formula  system  method  remark  bond distance R(Cl–W) [Å]  vertical offset Δz from the highest non-H atom of the pre-adsorption surface [Å]
amorphous Al2O3 with 7.2 OH per nm²  Cl atom (bonded to W; one of 4 alike) of intact adsorbed WOCl4, coverage 0.90 per nm²  r2SCAN+rVV10  one small patch, and a learned potential made the glass; the surface is metastable, as it has a lower form; a bond of the surface opens  2.33  0.6